{"formula": "F⁺ fragment ion production via e⁻ + TiF4(CO) → TiF3(CO) + F⁺ + 2e⁻ in the gas phase", "xc": "PBE0-D3(BJ)//ωB97X-D3(BJ)", "remark": "not checked against measurements", "0 K thermochemical threshold energy [eV]": 22.76}
{"formula": "Br-loss channel forming SiH2I⁻ in DEA to gaseous SiH2BrI", "xc": "ωB97M-V//ωB97X-D3(BJ)", "remark": "not checked against measurements", "0 K thermochemical threshold energy [eV]": 1.58}
{"formula": "O⁺ fragment ion production via e⁻ + VO(NH2)3 → V(NH2)3 + O⁺ + 2e⁻ in the gas phase", "xc": "r²SCAN-D4//ωB97X-D3(BJ)", "remark": "not checked against measurements", "0 K thermochemical threshold energy [eV]": 20.50}
{"formula": "Cl⁺ fragment ion production via e⁻ + BHCl2 → BHCl + Cl⁺ + 2e⁻ in the gas phase", "xc": "PBE0-D3(BJ)//ωB97X-D3(BJ)", "remark": "not checked against measurements", "0 K thermochemical threshold energy [eV]": 18.14}
{"formula": "the gas-phase dissociative ionization e⁻ + MoO3 → MoO2⁺ + O + 2 e⁻", "xc": "B2GP-PLYP-D3(BJ)//ωB97X-D3(BJ)", "remark": "not checked against measurements; spin-contaminated", "0 K thermochemical threshold energy [eV]": 14.73}
{"formula": "the gas-phase dissociative ionization e⁻ + Et2S → CH3CH2SCH2CH2 + H⁺ + 2 e⁻", "case": "parent molecule: diethyl sulfide", "xc": "r²SCAN-D4//ωB97X-D3(BJ)", "remark": "not checked against measurements", "0 K thermochemical threshold energy [eV]": 17.62}
{"formula": "the gas-phase dissociative electron attachment e⁻ + MoCl(CO)5 → Mo(CO)5 + Cl⁻", "xc": "r²SCAN-D4//ωB97X-D3(BJ)", "remark": "not checked against measurements", "0 K thermochemical threshold energy [eV]": -1.00}
{"formula": "gas-phase dissociative ionization e⁻ + EtNH2 → CH2NH2 + CH3⁺ + 2 e⁻", "case": "parent molecule: ethylamine", "xc": "PBE0-D3(BJ)//ωB97X-D3(BJ)", "0 K thermochemical threshold energy [eV]": 13.36}
{"formula": "gas-phase ion-pair formation e⁻ + Ta(O)Me3 → TaMe3⁺ + O⁻ + e⁻", "xc": "PBE0-D3(BJ)//ωB97X-D3(BJ)", "remark": "not checked against measurements", "0 K thermochemical threshold energy [eV]": 13.22}
{"formula": "gas-phase dissociative ionization e⁻ + Ta(OMe)2 → Ta(OMe) + OCH3⁺ (rearranged) + 2 e⁻", "xc": "r²SCAN-D4//ωB97X-D3(BJ)", "remark": "not checked against measurements; a ground state's spin is unsure", "0 K thermochemical threshold energy [eV]": 12.98}
{"formula": "gas-phase dissociative ionization e⁻ + Zn(NEt2) → Zn + NEt2⁺ (rearranged) + 2 e⁻", "xc": "B2GP-PLYP-D3(BJ)//ωB97X-D3(BJ)", "remark": "not checked against measurements", "0 K thermochemical threshold energy [eV]": 5.56}
{"formula": "the gas-phase dissociative electron attachment e⁻ + AlHMeCl → AlHCl + CH3⁻", "xc": "ωB97M-V//ωB97X-D3(BJ)", "remark": "not checked against measurements", "0 K thermochemical threshold energy [eV]": 3.56}
{"formula": "gas-phase dissociative ionization e⁻ + SiMe2(NHMe) → SiMe(NHMe) + CH3⁺ + 2 e⁻", "xc": "r²SCAN-D4//ωB97X-D3(BJ)", "remark": "not checked against measurements", "0 K thermochemical threshold energy [eV]": 12.24}
{"formula": "the gas-phase dissociative electron attachment e⁻ + GaBr3(SMe2) → GaBr3⁻ + Me2S", "xc": "PBE0-D3(BJ)//ωB97X-D3(BJ)", "remark": "not checked against measurements", "0 K thermochemical threshold energy [eV]": -0.89}
{"formula": "the gas-phase ion-pair formation e⁻ + SiHF → SiF⁺ + H⁻ + e⁻", "xc": "PBE0-D3(BJ)//ωB97X-D3(BJ)", "remark": "not checked against measurements", "0 K thermochemical threshold energy [eV]": 9.92}
{"formula": "gas-phase ion-pair formation e⁻ + EtCp → C5H4⁻ (SMILES [C]1C=CC=C1) + C2H5⁺ + e⁻", "case": "parent molecule: ethylcyclopentadienyl radical", "xc": "r²SCAN-D4//ωB97X-D3(BJ)", "remark": "not checked against measurements", "0 K thermochemical threshold energy [eV]": 10.73}